First-principles data

When tetragonal SiS2 (I-42d) (+1.6% equibiaxial strain in (001), other strain components zero) is calculated with DFT-r2SCAN, the lowest q = 0 optical phonon frequency ν_opt (minus sign if imaginary) is 120.0 cm⁻¹.
We ran HSE03 on MgCd3S3Se (P3m1) (external pressure of 4 GPa) and found that its lowest q = 0 optical phonon frequency ν_opt (minus sign if imaginary) is 29.78 cm⁻¹.
When Mg2Cd2Hg2TeS5 (C2) (+3% axial strain in the [010] direction) is calculated with HISS, the lowest q = 0 optical phonon frequency ν_opt (minus sign if imaginary) is 26.52 cm⁻¹.
When InB4N3As2 (R3m) is calculated with DFT-r2SCAN, the lowest q = 0 optical phonon frequency ν_opt (minus sign if imaginary) is 43.60 cm⁻¹.